According to r2SCAN+rVV10, H2 adsorbed on a full inhibitor layer of acetic acid (bound by AcOH + OH* → C2H3O2* + H2O; 4.1 per nm²) on amorphous MoO$_3$ with 4.1 OH/nm² (model of the native oxide on Mo) (surface cell area 1.46 nm²) (remark: one patch of a glass that a learned potential made; the reference surface relaxed to a lower form) has a d(H_ads–O_surf), shortest of 2.68 Å and a net molecular charge in the adsorbed state (Bader partitioning) of 0.00 e.